First-principles data

At the DFT (LDA) level, Ag$_5$Cu$_3$ intermetallic (I4mm, No. 107) (-3% strain along the [100] axis, no transverse cell relaxation) shows a density of states N(E) averaged over approximately E$_F$ ± 0.2 eV of 0.247 states/eV per atom. According to DFT-PBEsol, Nb6MoRu (I4/mmm) (+3.6% shear strain between [110] and [001]) has a density of states N(E) averaged over approximately E$_F$ ± 0.2 eV of 0.639 states/eV per atom, a strain-induced change in total energy of 5.209 meV per atom and a tangential stress of 2.830 GPa. At the vdW-DF-cx level, Ir$_2$ZnGa intermetallic (Fm$\bar{3}$m, No. 225) shows a density of states N(E) averaged over approximately E$_F$ ± 0.2 eV of 0.243 states/eV per atom, a Fermi velocity averaged over the Fermi surface of 9.642 10⁵ m/s, a Voigt–Reuss–Hill shear modulus of 107.8 GPa, a VRH Young's modulus of 280.3 GPa, a C$_{11}$ of 348.6 GPa and a C$_{12}$ of 176.7 GPa. According to DFT-r2SCAN, RhPdAs (rhodium palladium arsenide) (P4/nmm, No. 129) has a density of states N(E) averaged over approximately E$_F$ ± 0.2 eV of 0.144 states/eV per atom, a Voigt–Reuss–Hill shear modulus of 40.16 GPa, a VRH Young's modulus of 111.5 GPa, a C$_{11}$ of 222.7 GPa, a C$_{12}$ of 132.1 GPa and a C$_{13}$ of 123.7 GPa.